Crystal & Space group & Method & Result \\
\hline
Na2Fe2Ge2O7 & Ama2 & PBE+U & largest spin moment on one atom 3.710 μB \\
ordered W0.5Mo0.5Al5 & No. 149 & PBE & density of states within about 0.4 eV of the Fermi level 0.193 states/eV per atom \\